DFT results

At the DFT-LDA level, Mo2O2Br7Cl (space group P1) (remark: doubtful: it includes the strain energy of another functional's geometry) shows an E_mix (ref. MoOCl4 and MoOBr4, both I4) of 1.057 meV atom⁻¹.

According to r2SCAN+rVV10, Br2Cl2MoO (space group P1, no. 1) has an E_mix (ref. MoOCl4 and MoOBr4, both I4) of -0.452 meV atom⁻¹.